Calculated properties

We ran HSE06 on an O vacancy holding one H (charge 0; as H on metal; the missing O was bonded to 3 In; nearest metals In at 1.7 Å, Zn at 2.4 Å, In at 2.5 Å, Zn at 2.5 Å and Zn at 3.2 Å) in amorphous In-Zn oxide (In:Zn = 2:1) (remark: not checked against measurements; a learned potential made the glass; the structure isn't a minimum in HSE06; it may ionize in a larger cell) and found that its E(q) − [E(q+1) + E(q−1)]/2 (positive means charge state q is never stable) is 0.90 eV. When a bilayer of α-In2Se3-type Ga2S3 (fourfold side down) in AbBcA CbBaC stacking (sites lettered from the bottom, anions in capitals) is calculated with rev-vdW-DF2 (remark: not checked against measurements), the VB edge position relative to E_vac on the upper side is -6.958 eV and the E_CBM − E_vac (top side) is -6.647 eV. We ran rev-vdW-DF2 on the (101) surface of CuAl2 (I4/mcm) (outer planes as cut: Cu/Al/Al/Cu at depths of 0.0/0.3/1.5/1.9 Å, axes: 6.0 × 6.0 × 4.9 Å) (remark: not checked against measurements) and found that its surface energy per unit area (at mid-range chemical potentials) is 1.70 J/m^2, its surface energy per unit area (Al-poor limit) is 1.68 J/m^2 and its surface energy per unit area (Al-rich limit) is 1.72 J/m^2. When an O atom (bonded to 2 Ga; 3.86 Å from the defect) at an O vacancy holding two H (charge +2; as one H on metal and a hydroxyl; the missing O was bonded to 3 In and 1 Ga; nearest metals Ga at 1.7 Å, In at 2.3 Å, In at 2.6 Å, In at 2.9 Å and In at 3.3 Å) in amorphous In-Ga-Zn-O (In:Ga:Zn = 3:1:1) is calculated with r2SCAN (remark: such values missed their lab check; a learned potential made the glass), the ¹⁷O QCC (C_Q) is 4.86 MHz and the electric-field-gradient (EFG) asymmetry η is 0.85.